Compound & Symmetry & Method & Result \\
\hline
Cs2BaPbSb2 & Pmc21 & r²SCAN+rVV10 & 5p-projected electron count per Cs site in the occupied bands 5.9; DOS-weighted average of E − E$_{VBM}$ over occupied Cs 5p states -10.10 eV; 5p-projected electron count per Ba site in the occupied bands 6.0; DOS-weighted average of E − E$_{VBM}$ over occupied Ba 5p states -13.61 eV; 6s-projected electron count per Pb site in the occupied bands 1.8; DOS-weighted average of E − E$_{VBM}$ over occupied Pb 6s states -8.29 eV \\
YbHgPb & P6$_3$/mmc & r²SCAN & 6s-projected electron count per Pb site in the occupied bands 1.5; centre of gravity of the occupied Pb 6s states with respect to the Fermi energy -8.92 eV; 6p-projected electron count per Pb site in the occupied bands 3.1; centre of gravity of the occupied Pb 6p states with respect to the Fermi energy -2.51 eV \\
V$_4$CrCo & P4/mmm & r²SCAN & 3d-projected electron count per V site in the occupied bands 4.0; centre of gravity of the occupied V 3d states with respect to the Fermi energy -1.75 eV; 3d-projected electron count per Cr site in the occupied bands 5.3; centre of gravity of the occupied Cr 3d states with respect to the Fermi energy -1.68 eV; 3d-projected electron count per Co site in the occupied bands 7.7; centre of gravity of the occupied Co 3d states with respect to the Fermi energy -2.80 eV \\
SrPtO$_3$ & Pnma & r²SCAN & 5d-projected electron count per Pt site in the occupied bands 7.7; DOS-weighted average of E − E$_{VBM}$ over occupied Pt 5d states -3.97 eV; 2p-projected electron count per O site in the occupied bands 5.0; DOS-weighted average of E − E$_{VBM}$ over occupied O 2p states -3.24 eV \\
C4H5N3BrCl & P-1 & r²SCAN+rVV10 & 4p-projected electron count per Br site in the occupied bands 5.0; DOS-weighted average of E − E$_{VBM}$ over occupied Br 4p states -2.64 eV; 3p-projected electron count per Cl site in the occupied bands 5.7; DOS-weighted average of E − E$_{VBM}$ over occupied Cl 3p states -0.89 eV \\
Cs2PtI4Br2 & I4/mmm & r²SCAN+rVV10 & 4p-projected electron count per Br site in the occupied bands 5.4; DOS-weighted average of E − E$_{VBM}$ over occupied Br 4p states -2.29 eV \\
Mn$_2$Rh$_5$SiB$_2$ & P4/mbm & r²SCAN & 3d-projected electron count per Mn site in the occupied bands 5.4; centre of gravity of the occupied Mn 3d states with respect to the Fermi energy -3.22 eV; 4d-projected electron count per Rh site in the occupied bands 8.3; centre of gravity of the occupied Rh 4d states with respect to the Fermi energy -3.46 eV; 3p-projected electron count per Si site in the occupied bands 2.7; centre of gravity of the occupied Si 3p states with respect to the Fermi energy -4.90 eV \\
NaCdSbS$_3$ & C2/c & r²SCAN & 4d-projected electron count per Cd site in the occupied bands 10; DOS-weighted average of E − E$_{VBM}$ over occupied Cd 4d states -7.91 eV; 5s-projected electron count per Sb site in the occupied bands 1.8; DOS-weighted average of E − E$_{VBM}$ over occupied Sb 5s states -8.20 eV; 5p-projected electron count per Sb site in the occupied bands 2.5; 3p-projected electron count per S site in the occupied bands 4.9 \\
TaNbWMn & P4mm & r²SCAN & 3d-projected electron count per Mn site in the occupied bands 5.9; centre of gravity of the occupied Mn 3d states with respect to the Fermi energy -1.69 eV \\
NbMoFe$_4$ & F-43m & r²SCAN & 4d-projected electron count per Nb site in the occupied bands 4.3; centre of gravity of the occupied Nb 4d states with respect to the Fermi energy -2.40 eV; 4d-projected electron count per Mo site in the occupied bands 5.4; centre of gravity of the occupied Mo 4d states with respect to the Fermi energy -2.16 eV; 3d-projected electron count per Fe site in the occupied bands 6.7; centre of gravity of the occupied Fe 3d states with respect to the Fermi energy -2.69 eV \\
CeBiNSe$_2$ & P4/nmm & r²SCAN+rVV10 & 5d-projected electron count per Ce site in the occupied bands 1.8; DOS-weighted average of E − E$_{VBM}$ over occupied Ce 5d states -2.71 eV; 4f-projected electron count per Ce site in the occupied bands 1.0; DOS-weighted average of E − E$_{VBM}$ over occupied Ce 4f states -1.11 eV; 6s-projected electron count per Bi site in the occupied bands 1.9; DOS-weighted average of E − E$_{VBM}$ over occupied Bi 6s states -10.62 eV \\
DyIrGe$_2$ & Immm & r²SCAN & 4p-projected electron count per Ge site in the occupied bands 2.8; centre of gravity of the occupied Ge 4p states with respect to the Fermi energy -3.52 eV \\
Fe$_2$OF$_3$ & C2 & r²SCAN+U & 3d-projected electron count per Fe site in the occupied bands 5.9; DOS-weighted average of E − E$_{VBM}$ over occupied Fe 3d states -5.32 eV; 2p-projected electron count per O site in the occupied bands 5.2; DOS-weighted average of E − E$_{VBM}$ over occupied O 2p states -3.79 eV; 2p-projected electron count per F site in the occupied bands 5.7; DOS-weighted average of E − E$_{VBM}$ over occupied F 2p states -5.87 eV \\
C12H14Cl2N2O8 & P-1 & r²SCAN+rVV10 & 2p-projected electron count per C site in the occupied bands 2.9; DOS-weighted average of E − E$_{VBM}$ over occupied C 2p states -4.52 eV; 1s-projected electron count per H site in the occupied bands 0.7; DOS-weighted average of E − E$_{VBM}$ over occupied H 1s states -5.30 eV; 2p-projected electron count per O site in the occupied bands 4.7; DOS-weighted average of E − E$_{VBM}$ over occupied O 2p states -2.43 eV \\
GeIrSe & P2$_1$/c & r²SCAN & 4s-projected electron count per Ge site in the occupied bands 1.5; DOS-weighted average of E − E$_{VBM}$ over occupied Ge 4s states -8.46 eV; 4p-projected electron count per Ge site in the occupied bands 2.5; DOS-weighted average of E − E$_{VBM}$ over occupied Ge 4p states -3.45 eV; 5d-projected electron count per Ir site in the occupied bands 7.9; DOS-weighted average of E − E$_{VBM}$ over occupied Ir 5d states -2.84 eV \\
Mg$_6$Pd$_2$Bi & Immm & r²SCAN & 4d-projected electron count per Pd site in the occupied bands 9.7; centre of gravity of the occupied Pd 4d states with respect to the Fermi energy -3.40 eV; 6s-projected electron count per Bi site in the occupied bands 1.9; centre of gravity of the occupied Bi 6s states with respect to the Fermi energy -11.53 eV; 6p-projected electron count per Bi site in the occupied bands 4.6; centre of gravity of the occupied Bi 6p states with respect to the Fermi energy -3.29 eV \\
Ra$_4$TeI$_5$ & Immm & r²SCAN+rVV10 & 5s-projected electron count per Te site in the occupied bands 1.9; centre of gravity of the occupied Te 5s states with respect to the Fermi energy -12.11 eV; 5p-projected electron count per Te site in the occupied bands 5.4; centre of gravity of the occupied Te 5p states with respect to the Fermi energy -3.75 eV; 5p-projected electron count per I site in the occupied bands 5.7; centre of gravity of the occupied I 5p states with respect to the Fermi energy -5.08 eV \\
Ag$_2$CuRhO$_4$ & P2/m & r²SCAN+U & 2p-projected electron count per O site in the occupied bands 5.0; centre of gravity of the occupied O 2p states with respect to the Fermi energy -4.21 eV \\
RbC$_2$N$_2$I$_3$ & Pmmn & r²SCAN+rVV10 & 5p-projected electron count per I site in the occupied bands 5.0; DOS-weighted average of E − E$_{VBM}$ over occupied I 5p states -1.56 eV \\
NiV$_2$Te$_5$ & Cmcm & r²SCAN+rVV10 & 5p-projected electron count per Te site in the occupied bands 4.3; centre of gravity of the occupied Te 5p states with respect to the Fermi energy -2.97 eV \\
Hf$_3$Zr$_3$MnBi$_2$ & P-62m & r²SCAN & 6s-projected electron count per Bi site in the occupied bands 1.6; centre of gravity of the occupied Bi 6s states with respect to the Fermi energy -11.90 eV; 6p-projected electron count per Bi site in the occupied bands 3.6; centre of gravity of the occupied Bi 6p states with respect to the Fermi energy -3.62 eV \\
PbSnF$_6$ & R-3 & r²SCAN & 5p-projected electron count per Sn site in the occupied bands 0.7; DOS-weighted average of E − E$_{VBM}$ over occupied Sn 5p states -3.83 eV; 2p-projected electron count per F site in the occupied bands 5.6; DOS-weighted average of E − E$_{VBM}$ over occupied F 2p states -2.42 eV \\
CeBC & P212121 & r²SCAN & 5d-projected electron count per Ce site in the occupied bands 2.0; centre of gravity of the occupied Ce 5d states with respect to the Fermi energy -3.09 eV; 4f-projected electron count per Ce site in the occupied bands 1.1; centre of gravity of the occupied Ce 4f states with respect to the Fermi energy -0.56 eV; 2p-projected electron count per B site in the occupied bands 2.3; 2p-projected electron count per C site in the occupied bands 3.2 \\
CdMnCrS$_4$ & Imma & r²SCAN & 4d-projected electron count per Cd site in the occupied bands 10; centre of gravity of the occupied Cd 4d states with respect to the Fermi energy -8.74 eV; 3d-projected electron count per Mn site in the occupied bands 5.2; centre of gravity of the occupied Mn 3d states with respect to the Fermi energy -3.61 eV; 3d-projected electron count per Cr site in the occupied bands 4.6; centre of gravity of the occupied Cr 3d states with respect to the Fermi energy -2.69 eV \\
Ti$_2$O(PO$_4$)$_2$·H$_2$O & P2$_1$ & r²SCAN & 2p-projected electron count per O site in the occupied bands 5.0; DOS-weighted average of E − E$_{VBM}$ over occupied O 2p states -2.85 eV \\
Y$_4$NiPt$_3$ & Pmm2 & r²SCAN & 4d-projected electron count per Y site in the occupied bands 2.0; centre of gravity of the occupied Y 4d states with respect to the Fermi energy -2.53 eV; 3d-projected electron count per Ni site in the occupied bands 8.9; centre of gravity of the occupied Ni 3d states with respect to the Fermi energy -1.49 eV; 5d-projected electron count per Pt site in the occupied bands 9.0; centre of gravity of the occupied Pt 5d states with respect to the Fermi energy -3.54 eV \\
C$_{18}$H$_{14}$AuCl$_2$PS & P-1 & r²SCAN+rVV10 & 5d-projected electron count per Au site in the occupied bands 9.1; DOS-weighted average of E − E$_{VBM}$ over occupied Au 5d states -3.62 eV; 2p-projected electron count per C site in the occupied bands 3.1; 3p-projected electron count per P site in the occupied bands 2.7; 1s-projected electron count per H site in the occupied bands 0.7; DOS-weighted average of E − E$_{VBM}$ over occupied H 1s states -5.25 eV \\
NaTlLaCl$_5$ & C2/c & r²SCAN+rVV10 & 6s-projected electron count per Tl site in the occupied bands 2.0; DOS-weighted average of E − E$_{VBM}$ over occupied Tl 6s states -2.67 eV; 6p-projected electron count per Tl site in the occupied bands 0.7; 5d-projected electron count per La site in the occupied bands 1.5; 4f-projected electron count per La site in the occupied bands 0.2; DOS-weighted average of E − E$_{VBM}$ over occupied La 4f states -1.14 eV \\
Sr2ZnIn & P4/mmm & r²SCAN & 3d-projected electron count per Zn site in the occupied bands 10; centre of gravity of the occupied Zn 3d states with respect to the Fermi energy -7.17 eV; 5s-projected electron count per In site in the occupied bands 1.7; centre of gravity of the occupied In 5s states with respect to the Fermi energy -5.08 eV; 5p-projected electron count per In site in the occupied bands 3.2; centre of gravity of the occupied In 5p states with respect to the Fermi energy -1.00 eV \\
CaGaO2Br & C2/m & r²SCAN & 4s-projected electron count per Ga site in the occupied bands 0.5; DOS-weighted average of E − E$_{VBM}$ over occupied Ga 4s states -5.24 eV; 4p-projected electron count per Ga site in the occupied bands 0.7; DOS-weighted average of E − E$_{VBM}$ over occupied Ga 4p states -3.14 eV; 2p-projected electron count per O site in the occupied bands 5.1; DOS-weighted average of E − E$_{VBM}$ over occupied O 2p states -2.04 eV \\
LiTlSnTe2 & C2/m & r²SCAN+rVV10 & 6s-projected electron count per Tl site in the occupied bands 1.9; DOS-weighted average of E − E$_{VBM}$ over occupied Tl 6s states -5.03 eV; 6p-projected electron count per Tl site in the occupied bands 1.2; 5s-projected electron count per Sn site in the occupied bands 1.7; DOS-weighted average of E − E$_{VBM}$ over occupied Sn 5s states -6.26 eV; 5p-projected electron count per Sn site in the occupied bands 2.0 \\
Pd2RuO6 & P42/mnm & r²SCAN & 4d-projected electron count per Pd site in the occupied bands 7.9; centre of gravity of the occupied Pd 4d states with respect to the Fermi energy -4.47 eV; 4d-projected electron count per Ru site in the occupied bands 5.8; centre of gravity of the occupied Ru 4d states with respect to the Fermi energy -3.71 eV; 2p-projected electron count per O site in the occupied bands 4.8; centre of gravity of the occupied O 2p states with respect to the Fermi energy -4.28 eV \\